orthorhombic Nb2O5 (Pmmn) was studied in r2SCAN, where its formation energy per atom equals -2.94 eV atom⁻¹. Measurements on Nb2O5 (phase not stated) find a formation enthalpy of -2.8 eV/atom (298 K).
orthorhombic Nb2Co2NiPtSi4 (C222) was studied in MACE-MPA-0 (machine-learned potential), where its formation energy per atom equals -0.55 eV atom⁻¹.
Within r2SCAN+rVV10, Janus SnSSe (remark: doubtful: it includes the strain energy of another functional's geometry) is found to have a formation energy per atom of -0.51 eV atom⁻¹.
orthorhombic MgTiSnO5 (Cmc2_1) was studied in LDA, where its formation energy per atom equals -2.77 eV atom⁻¹.
Within PET-OMAD-S (machine-learned potential), Sr3CdIn2Al6Sb3 (P31m) is found to have a formation energy per atom of -0.18 eV atom⁻¹.
Within PET-MAD-S 1.6 (machine-learned potential), trigonal NbSSe (P-3m1) (remark: doubtful: it includes the strain energy of another functional's geometry) is found to have a formation energy per atom of -1.08 eV atom⁻¹.
Within PBEsol, tetragonal Co2B (I4/mcm) is found to have a formation energy per atom of -0.31 eV atom⁻¹.
hexagonal LaCl3 was studied in PET-OMAD-S+D3(BJ) (machine-learned potential), where its formation energy per atom equals -2.09 eV atom⁻¹. Experiment gives LaCl3 (P63/m) a formation enthalpy of -1071 kJ/mol (hexagonal).